First-principles data

According to hybrid DFT (HSE06), the oxygen-oxygen pair (O_i–O_i) in monoclinic HfO2 (+1 charge state, S = 1/2, symmetry close to C1) has a net spin on all the Hf atoms of -0.02 electrons and a net spin on all the O atoms of 1.02 electrons.

According to PBEsol on HSE06 geometries, the vacancy-nitrogen pair (V_O–N_O) in HfSiO4 (No. 141) (charge state 0, total spin 1/2, point group approx. Cs) (remark: this charge is never the stable one) has a net spin on all the Hf atoms of 0.19 electrons, a net spin on all the N atoms of 0.12 electrons, a net spin on all the O atoms of 0.26 electrons and a net spin on all the Si atoms of 0.43 electrons.

According to PBEsol on HSE06 geometries, interstitial oxygen in HfZrO4 (No. 7) (polar orthorhombic phase, alternating Hf/Zr (001) layers, charge state -1, S = 1/2, approximately C1 symmetry) (remark: this charge is never the stable one) has a net spin on all the Hf atoms of 0.02 electrons, a net spin on all the O atoms of 0.99 electrons and a net spin on all the Zr atoms of -0.01 electrons.

According to r2SCAN on HSE06 geometries, the vacancy-hafnium pair (V_O–Hf_Si) in α-quartz SiO2 (No. 154) (-1 charge state, S = 1/2, symmetry close to C1) (remark: a lower, rearranged state exists) has a net spin on all the Hf atoms of 0.53 electrons, a net spin on all the O atoms of 0.28 electrons and a net spin on all the Si atoms of 0.19 electrons.